{"compound": "bare, unpassivated (101) surface of the anatase polymorph of TiO2", "system": "N atom (in C2H6N; bonded to 2 C, and to Ti of the surface) of the adsorbed product of the step Hf(NMe2)4 → Hf(NMe2)3* + NMe2*, coverage 0.86 per nm²", "method": "PBEsol ΔSCF on r2SCAN+rVV10 geometries", "remark": "its lab check passed, but had no case like this; the product may have lower forms", "nitrogen 1s ionisation energy referred to the adsorbate-free surface's vacuum level after calibration against a single measured line [eV]": 403.04}
{"compound": "gaseous HNSi", "system": "name: iminosilylene", "method": "CCSD(T)//ωB97X-D3(BJ)", "IE_v [eV]": 10.59, "adiabatic ionization potential [eV]": 10.27}
{"compound": "a-InGaZnO4 (low density, 5.53 g/cc)", "system": "Zn atom (bonded to 4 O; 3.67 Å from the defect) at an O vacancy (charge +2; the missing O was bonded to 2 In and 1 Zn; nearest metals In at 2.2 Å, In at 2.4 Å, Zn at 2.6 Å, Zn at 3.7 Å and Zn at 3.7 Å)", "method": "HSE06 on r2SCAN geometries", "remark": "such values missed their lab check; a learned potential made the glass", "QCC C_Q for Zn-67 [MHz]": -22.0}
{"compound": "regular O atom near the interface of SiO2 on the polar faces of 4H-SiC", "system": "0.9 Å into the amorphous SiO2 from interface 1, the Si face, (0001), of 4H-SiC against SiO2, total charge +1, reaction: H in a bond of the channel → H on the interface's O", "method": "r2SCAN + harmonic transition-state theory", "remark": "one path at one site in one model; only H's modes are counted; no tunnelling; not checked against measurements", "KIE (k_H/k_D) of the forward reaction at 125 °C": 2.7, "KIE (k_H/k_D) of the forward reaction at 400 °C": 1.9, "H/D KIE for the reverse step at 125 °C": 3.8, "H/D KIE for the reverse step at 400 °C": 2.4}
{"compound": "an isolated pair of neutral Mo and Rh atoms", "system": "lowest electronic state found, positive if the Rh end is positive", "method": "scalar-relativistic r2SCAN", "electric dipole moment at an internuclear distance of 0.3 Å [D]": 0.57, "electric dipole moment at an internuclear distance of 0.35 Å [D]": -3.77, "electric dipole moment at an internuclear distance of 0.4 Å [D]": -0.35, "electric dipole moment at an internuclear distance of 0.45 Å [D]": -1.42, "electric dipole moment at an internuclear distance of 0.5 Å [D]": -1.90, "electric dipole moment at an internuclear distance of 0.6 Å [D]": -2.86}
{"compound": "initially bare Al(111), after adsorbing 3.6 S per nm²", "system": "reaction 1/2 S2(g) → S(surface), 0.83 nm² cell", "method": "r2SCAN+rVV10", "remark": "this method missed its lab check", "cumulative average reaction energy up to this coverage, starting from zero [eV]": -2.76, "mean reaction energy between 1.2 nm⁻² and this coverage [eV]": -2.76}
{"compound": "Ir(C2H5)(CO)3* + H* → Ir(CO)3* + C2H6* step on the (110) surface of IrAl with mixed Al/Ir termination", "method": "rev-vdW-DF2", "remark": "this method puts whole depositions too far uphill", "reaction energy relative to isolated adsorbed species, without coadsorbate interactions [eV]": -0.06}
{"compound": "clean TiSi2(001) with the C54 structure", "system": "reaction HfCp2Me2 → C12H15Hf* + H* (by C-H scission; HfCp2Me2 = bis(cyclopentadienyl)dimethylhafnium), 1.57 nm² cell", "method": "r2SCAN+rVV10", "remark": "not checked against measurements; other bonds change too; the slab has a lower form", "final-state energy with products adsorbed, relative to reactants at infinite separation [eV]": -0.89}
{"compound": "the gas-phase dissociative electron attachment e⁻ + SnCl2(NCMe) → SnCl2⁻ + MeCN", "system": "NCMe: acetonitrile", "method": "B2GP-PLYP-D3(BJ)//ωB97X-D3(BJ)", "remark": "not checked against measurements", "thermochemical onset at 0 K [eV]": -0.94}
{"compound": "dissociation of adsorbed CH3C(CH)NC(CH3)(O)O into adsorbed CH3C(CH)NC(CH3)O and O on Cu(111)", "method": "RPBE//rev-vdW-DF2", "remark": "not checked against measurements", "reaction energy relative to isolated adsorbed species, without coadsorbate interactions [eV]": -0.90}
{"compound": "breakdown of RuH(PF2) already adsorbed on ruthenium (0001) into RuH* and PF2*", "method": "harmonic transition-state theory on RPBE//rev-vdW-DF2", "log₁₀ of the forward rate constant k_f (s⁻¹) at 200 °C": 8.0, "log₁₀ of the forward rate constant k_f (s⁻¹) at 300 °C": 8.9, "log₁₀ of the forward rate constant k_f (s⁻¹) at 400 °C": 9.5, "log10 of the reverse rate constant in s⁻¹ at 300 °C, per site at unit coverages": 10.3}
{"compound": "α-cristobalite SiO2(101) with a single-silanol density of 4.9 nm⁻²", "system": "band of the Zr-Cl stretch of Cl bonded to Zr (mixed with the skeletal bend at Hf bonded to five O; one mode per cell) at the reacting site after the step Hf-O-H* + ZrCl4 → Hf-O-ZrCl3* + HCl (earlier: HfCl4 binds at O-H and loses Cl as HCl, then H2O replaces the grafted group's Cl with OH, releasing HCl (three times)), 1.6 nm² cell", "method": "DFT-PBEsol", "remark": "the product may have lower forms", "mean bond length ⟨r⟩ of the stretching bonds [Å]": 2.422}
{"compound": "one Y atom on free-standing monolayer 1T-TiS2 with two S vacancies, one in each face and as close as they can be", "method": "RPBE on r2SCAN+rVV10 geometries", "remark": "the same calculation in r2SCAN+rVV10 missed its lab check; includes a lasting relaxation of the sheet; the empty opening is metastable", "−ΔE_ads at the most stable site, relative to the free atom [eV]": 5.16, "ΔE_TS for atom permeation, referenced to the gas-phase atom [eV]": -4.12, "ΔE_min (ref. adatom on pristine sheet) [eV]": 0.65, "transition-state energy of through-layer migration, adatom on the pristine layer as reference [eV]": 1.68}
{"compound": "O vacancy near the a-HfO2/monolayer-WS2 interface", "system": "4.2 Å into the amorphous HfO2 from interface 1, at a site bonded to 3 Hf", "method": "r2SCAN+rVV10", "remark": "one site in one model; a lower structure may be missing; the same calculation in HSE06 missed its lab check", "effective correlation energy U (negative for negative-U behavior), charge state +1 [eV]": 0.07}
{"compound": "gas-phase ligand exchange between MoO2I2 and Al(CH3)2Cl to form MoO2ClI and Al(CH3)2I", "method": "collision-limit rate theory on CCSD(T)//ωB97X-D3(BJ)", "remark": "not checked against measurements; no saddle was found, and the real rate may be far lower", "base-10 logarithm of an upper limit to the limiting high-pressure rate constant k_∞ in cm³ molecule⁻¹ s⁻¹ at 100 °C": -11.9, "base-10 logarithm of an upper limit to the limiting high-pressure rate constant k_∞ in cm³ molecule⁻¹ s⁻¹ at 200 °C": -11.3, "base-10 logarithm of an upper limit to the limiting high-pressure rate constant k_∞ in cm³ molecule⁻¹ s⁻¹ at 300 °C": -10.9, "base-10 logarithm of an upper limit to the limiting high-pressure rate constant k_∞ in cm³ molecule⁻¹ s⁻¹ at 400 °C": -10.6}
{"compound": "reconstruction of the F-bearing fluorinated (-111) facet of m-HfO2, with 4.6 O removed per nm² and 2 F put in place of each", "system": "reaction O(surface) + 2 HF(g) → 2 F(surface) + H2O(g), 1.31 nm² cell", "method": "RPBE//r2SCAN+rVV10", "remark": "not checked against measurements; a rebuilt layer, which a real surface needn't reach", "cumulative average reaction energy up to this coverage, starting from zero [eV]": -1.09, "mean reaction energy between 3.1 nm⁻² and this coverage [eV]": -1.20}
{"compound": "gaseous WCp", "system": "name: (cyclopentadienyl)tungsten", "method": "ωB97X-D3(BJ)", "remark": "a ground state's spin is unsure; a structure keeps a stray imaginary mode", "minimum center–ligand bond length r(W–C) [Å]": 2.144, "center-to-ligand d_max(W–C) [Å]": 2.331}
{"compound": "the gas-phase ion-pair formation e⁻ + GeHCl2 → GeHCl⁺ + Cl⁻ + e⁻", "method": "PBE0-D3(BJ)//ωB97X-D3(BJ)", "remark": "not checked against measurements", "thermochemical onset at 0 K [eV]": 8.45}
{"compound": "amorphous Si3N4 surface with 4.3 NH2 nm⁻² and 4.3 NH nm⁻²", "system": "tricarbonyl(trimethylenemethane)ruthenium adsorbed on a full inhibitor layer of butyltrihydroxysilane (bound by Si(nBu)(OH)3 + NH2* → SiC4H11O3* + NH3; 3.4 per nm²), 1.16 nm² cell, gas at 10 Pa", "method": "transition-state theory on r2SCAN+rVV10", "remark": "not checked against measurements; one patch of a glass that a learned potential made; the slab has a lower form; with estimated vibrations", "log10 θ_eq of the intact molecule at 250 °C, neglecting reactions": -9.2}
{"compound": "GaSb (gallium antimonide)", "system": "P_i", "method": "DD-RSH-CAM", "shortest P–Ga separation, defect charge +1 [Å]": 2.27, "shortest P–Ga separation, defect charge 0 [Å]": 2.27, "shortest P–Ga separation, defect charge -1 [Å]": 2.24}
{"compound": "pair of neutral Sn and Pb atoms in vacuum", "system": "lowest electronic state found, head-on collision, by centre-of-mass energy", "method": "scalar-relativistic PBE0", "remark": "not checked against measurements; lacks spin-orbit coupling, which matters here", "apsis of the collision at 1 eV [Å]": 2.121, "apsis of the collision at 3 eV [Å]": 2.009, "apsis of the collision at 10 eV [Å]": 1.799, "apsis of the collision at 30 eV [Å]": 1.561, "apsis of the collision at 100 eV [Å]": 1.285}
{"compound": "electron-attachment-induced fragmentation of vapor-phase MoHF5 into MoHF4⁻ and neutral F", "method": "ωB97M-V//ωB97X-D3(BJ)", "remark": "not checked against measurements", "thermochemical onset at 0 K [eV]": 0.06}
{"compound": "aqueous cleavage of the Si-O bond of Si(OH)-O at a corner of the prism Si6O9, on the edge between its two triangles, whose other corners bear H (a cluster model of SiO2) by HF with H3O⁺", "system": "3 further explicit waters, etchant at 1 mol/L, its parts already together, an alternative to the lowest path found, associative path", "method": "ωB97M-V/C-PCM//B3LYP-D4", "remark": "this method missed its lab check", "largest free energy barrier at 25 °C measured from the reactants or any preceding minimum [kJ mol⁻¹]": 77.2}
{"compound": "SiO2/Si(110) (model 2)", "system": "Si dangling bond (backed by three Si, a centre of the Pb family) near the interface, 2.2 Å into the Si from interface 2", "method": "TASK", "remark": "one site in one model; the same calculation in HSE06 failed its lab check", "effective correlation energy U (negative for negative-U behavior), charge state 0 [eV]": 0.72}
{"compound": "trigonally bonded (sp²) a-BN", "system": "one Ne atom", "method": "PBE0-D3(BJ) on r2SCAN+rVV10 geometries", "remark": "not checked against measurements; the glass is a bond-switching model; in some cells counted from a lower form of the glass", "overall diffusion barrier along the optimal minimum-energy path (MEP) through the glass, referenced to the lowest-energy site (5-cell median) [eV]": 1.81}
{"compound": "gas-phase dissociation ZnEt(NMe2)⁻ → ZnEt⁻ + NMe2", "method": "ωB97M-V//ωB97X-D3(BJ)", "remark": "not checked against measurements; the ion is at best metastable", "E_diss at 0 K [eV]": 1.83}
{"compound": "the gas-phase dissociative ionization e⁻ + GeFCl3 → GeFCl2⁺ + Cl + 2 e⁻", "method": "ωB97M-V//ωB97X-D3(BJ)", "remark": "not checked against measurements", "thermochemical onset at 0 K [eV]": 12.72}
{"compound": "O vacancy near the amorphous HfO2/amorphous InGaZn4O7 interface", "system": "1.8 Å into the amorphous HfO2 from interface 2, at a site bonded to 3 Hf", "method": "DFT-r2SCAN", "remark": "one site in one model; shallow levels aren't counted; the defect moves or rebonds away from this site; a lower structure may be missing", "charge state stable throughout the band gap of amorphous InGaZn4O7 [e]": 2}
{"compound": "Si (silicon)", "system": "In_Si–B_Si center, net spin 1 μB at charge -1 and 0 μB at charge -2", "method": "DFT-HSE06", "remark": "the pair isn't bound at some charges", "(2-/-) CTL above the VBM [eV]": 0.62, "(2-/-) CTL below the CBM [eV]": 0.52}
{"compound": "Si0.5Ge0.5(100)-(2×1):H surface (one H on each dimer atom) with 6.5 O per nm² then adsorbed", "system": "removal of one surface atom as SiH(g), 1.23 nm² cell", "method": "HSE06//r2SCAN+rVV10", "remark": "not checked against measurements; a rebuilt layer, which a real surface needn't reach; an upper bound; one random arrangement of the alloy", "E_removal (easiest site found, any ligands from the surface) [eV]": 6.42}
{"compound": "alpha-aluminium oxide", "space_group": "No. 167", "system": "V_O–C_O center, charge -1, spin 1/2, about C1 symmetry, nucleus: Al with 5 O at 1.85 to 1.99 Å, 3.27 Å from the atom with the most spin", "method": "DFT-HSE06", "remark": "the isotropic part lacks core polarization", "²⁷Al principal hyperfine constant A_ii (smallest in magnitude) [MHz]": 194, "intermediate-magnitude principal value of the ²⁷Al hyperfine tensor [MHz]": 194, "²⁷Al principal hyperfine constant A_ii (largest in magnitude) [MHz]": 230}
{"compound": "clean TiN(100)", "system": "W(CO)6 adsorbed on a full inhibitor layer of butanethiol (bound by BuSH → C4H9S* + ½ H2; 5.6 per nm²), 1.78 nm² cell", "method": "r2SCAN+rVV10", "remark": "not checked against measurements; its electronic state is in doubt; the reference layer relaxed to a lower form", "ΔE_ads for the molecularly adsorbed state (negative = stable) [eV]": -0.32}